Formula & Theory & Minimum interfacial distance [Å] & Interface dipole [eV] \\
\hline
Pm-3m ZrRu(110) on Immm Na2PtO2(001) & r2SCAN+rVV10 & 2.23 & 3.16 \\
P6/mmm TaB2(0001) on I-42d ZnSnP2(110) & r2SCAN+rVV10 & 2.44 & 0.07 \\